First-principles data

Ca$_{2}$IrGaN (#123) by LDA => computed band-gap energy 0.00 eV
ScTlGeCl6 (P312) by PBEsol => C$_{13}$ 13.68 GPa, C$_{33}$ 16.30 GPa, C$_{44}$ 8.05 GPa, Poisson's ratio (Voigt–Reuss–Hill average) 0.353, aggregate compressional wave velocity V$_{P}$ 2.819 km/s, isotropic aggregate V$_{S}$ 1.344 km/s